- Rb2SrBeI6 (C2/c): HSE06 calculated band gap 4.80 eV
- PbBrCl (Pnma): DD-r2SCANH with spin-orbit coupling calculated band gap 4.32 eV
- NaPb2LaSe4 (I4/mmm): HSE06 calculated band gap 1.36 eV
- GaPO3 (P21): HSE06 calculated band gap 1.99 eV
- TlBiO2 (C2/c): HSE06 calculated band gap 2.16 eV
- Na1.5Li1.5ScF6 garnet: HSE06 calculated band gap 9.41 eV
- AgSbI4 (P2/c): HSE06 calculated band gap 2.02 eV
- Rb2HfF6 (Fm-3m): HSE06 calculated band gap 9.35 eV
- SrH2 (Fm-3m): HSE06 calculated band gap 1.79 eV
- Rb2MgGeBr6 (P-3m1): HSE06 calculated band gap 3.86 eV
- ZnIBr (Cc): HSE06 calculated band gap 4.04 eV
- NiTeO4 (P21/c): HSE06 calculated band gap 2.57 eV
- langasite-type Ba3Ga3NbSi2O14: PBEsol calculated band gap 3.56 eV
- KAlSiTe4 (I222): DD-r2SCANH with spin-orbit coupling calculated band gap 2.02 eV
- K3GaO3 (C2/m): r2SCAN calculated band gap 3.33 eV
- Ga4Si3O8 (P-1): r2SCAN calculated band gap 1.24 eV
- Zn4SbPI2 (I-4): evGW0 calculated band gap 2.74 eV
- PbBrCl3 (P21/m): HSE06 calculated band gap 2.93 eV
- P3N5 (Imm2): HSE06 calculated band gap 2.48 eV; vs experimental value: P3N5 (amorphous): optical gap = 5.1 eV (film, approximate value)
- RbZnSb (P63/mmc): HSE06 calculated band gap 1.12 eV
- Cu4TeS3 (P-43m): r2SCAN+rVV10 calculated band gap 0.00 eV
- SrBiAs (P21/m): r2SCAN calculated band gap 0.00 eV
- NaZr2N3 (Cm): HSE06 calculated band gap 1.86 eV
- PbTiS2 (R-3m): r2SCAN calculated band gap 0.00 eV